{"compound": "MnTiCl6", "space_group": "R-3", "method": "PBEsol", "calculated bandgap energy [eV]": 0.78}
{"compound": "ZrTi5C4", "space_group": "P3m1", "method": "SCAN", "DOS near EF (about ±0.2 eV) [states/eV per atom]": 0.300}